DFT results

Calculations on the complex formed by a substitutional indium dopant and an interstitial cobalt atom in c-silicon (charge 0, spin 1, about C3v symmetry, nucleus: Si with 4 Si at 2.33 to 2.39 Å and 1 Co at 2.46 Å, 2.46 Å from the atom with the most spin, mean of 3 alike) with DD-PBE0 on HSE06 geometries (remark: the isotropic part lacks core polarization) yield an isotropic ²⁹Si hyperfine coupling a of -4.32 MHz and an axial ²⁹Si hyperfine coupling b (A∥ = a + 2b) of 1.03 MHz.
Calculations on the complex formed by a sulfur-on-carbon substitution and a titanium-on-silicon substitution in 4H-silicon carbide (P63mc, hexagonal) (4H polytype, charge 0, spin 1, on the quasi-cubic site of C and the quasi-cubic site of Si, about C3v symmetry, nucleus: Si with 4 C at 1.81 to 1.91 Å, 3.17 Å from the atom with the most spin, mean of 6 alike) with r2SCAN on HSE06 geometries (remark: the isotropic part lacks core polarization) yield an isotropic ²⁹Si hyperfine coupling a of -7.40 MHz and an axial ²⁹Si hyperfine coupling b (A∥ = a + 2b) of -0.42 MHz.